Calculated properties

AlRh3V4O16 (C2/m, #12) by r2SCAN => calculated density 4.71 g/cm^3, energy above the convex hull of competing phases 3 meV/atom, cohesive energy 5.61 eV per atom
ThNi2Ge2 (I4/mmm, #139) by r2SCAN => heat of formation -0.7 eV per atom